monoclinic CdZn3S3Se (space group Pm, #6), (001) in-plane biaxial strain of +1.5% by Stillinger-Weber (force field) -> atomic volume 22.2 A^3/atom
trigonal Zn3SiS (space group P3m1, #156) by MACE-MPA-0 (machine-learned potential) -> single-crystal elastic constant C11 104.7 GPa, single-crystal elastic constant C12 53.33 GPa, single-crystal elastic constant C13 29.86 GPa, single-crystal elastic constant C33 74.33 GPa, single-crystal elastic constant C44 -8.27 GPa
CuAu-ordered In0.5Ga0.5Sb (space group P-4m2, #115), (001) in-plane biaxial strain of -1% by PET-OMAD-S+D3(BJ) (machine-learned potential) -> elastic strain energy 1.278 meV/atom, average in-plane stress (σ_xx + σ_yy)/2 (tensile > 0) -0.673 GPa
tetragonal Cs2SnICl5 (space group I4mm, #107), (100) in-plane biaxial strain of +1.5% by HSE06@PBE -> theoretical band gap 2.70 eV
MgCdHgSe3 (space group P3m1) by mBJ -> electron band mass 0.15 m0
NaSbSe2 (space group R-3m) by DFT-LDA -> theoretical smallest valence-to-conduction band gap at the same k-point 0.779 eV [expt.: NaSbSe2 (Fm-3m): band gap = 1.3 eV (298 K, approximate)]
orthorhombic AlB3P4 (space group Imm2, #44) by PBE+D3(BJ) -> theoretical band gap 0.56 eV
low cristobalite (SiO2) by PBE0@PBE -> theoretical band gap 8.17 eV [expt.: SiO2 (phase not stated): band gap = 9.0 eV (300 K)]